Simulation summary

According to LDA, a neutral H interstitial in Zr7C2N5 (C2/m) (42-atom cell) has a density of states within about 0.4 eV of the Fermi level of 0.286 states/eV per atom.

According to MVS, the BaCuCrAs2 (1 0 0) surface (#119) (6.1 Å film) (remark: doubtful: the cells may differ in a second way, such as a distortion that only some of them made, so their differences needn't come from the stated change) has a net magnetic moment of 0.6 μB/atom.

At the HISS level, Rb2LiInF6 (#225) shows a computed widest gap near the Fermi level of 9.078 eV and a computed gap between filled and empty levels of 9.078 eV.

According to PBEsol, a neutral P-on-Al antisite in NiAs-type AlP (P63/mmc) (72-atom cell, P-rich) (remark: doubtful) has a formation energy of 0.5 eV.

At the r2SCAN level, Ca4Mg4Si3Ge (I4mm) shows an energy of mixing from CaMgGe and CaMgSi in the P4/nmm structure of -0.036 meV/atom.

At the HSE06 level, FrZnI3 (#36) shows a computed smallest direct gap of 4.112 eV.

At the r2SCAN level, La2Y2Sn2O (#139) shows a lattice constant a of 4.688 Å, a lattice constant c of 17.18 Å, a density of 6.236 g/cm³, a mean distance to the nearest neighbour of 2.785 Å and a mean distance from Sn to its 9 nearest neighbours of 3.328 Å.

At the PBEsol+DMFT level, neutral antisite Ga on the Pt sublattice (Ga_Pt) in Rh3PtGa2 (#10) (24-atom cell) shows a largest lasting moment of a d shell in the paramagnet of 0.088 μB and a largest instantaneous moment of a d shell of 1.213 μB.

At the MACE-MPA-0 (machine-learned potential) level, the In2AlP3 (1 1 0) surface (#36) (4.0 Å film) shows a surface energy of 0.5 J/m2.

According to HSE06, As-site Sn (Sn_As) (next to 2 Hf and 4 La) in La4HfAs5 (#79) (1 in 15) has a density of states within about 0.4 eV of the Fermi level of 0.166 states/eV per atom.

According to r2SCAN, a neutral C interstitial in Hf2Ta3NbC6 (P-1) (24-atom cell) has a density of states within about 0.4 eV of the Fermi level of 0.275 states/eV per atom.

At the PBEsol level, Cd substituting for Y in YAlO3 (Pnma) (1 in 8) shows a substitution energy of 8.3 eV.

According to BEEF-vdW, the LuCoH3 (1 0 0) surface (#63) (7.1 Å film) has a computed band gap of 0.4 eV.

At the PBEsol level, Rb2Be8AsP5 (#10) shows a mean distance from P to its 4 nearest neighbours of 2.184 Å and a mean distance from As to its 4 nearest neighbours of 2.347 Å.

At the HSE06 level, In2AlN2As (#44) shows a density of states within about 0.4 eV of the Fermi level of 0.029 states/eV per atom.

According to rVV10, BiTeSe4 (P-1) has a lowest optical phonon at the zone centre (negative if imaginary) of 42.05 cm⁻¹.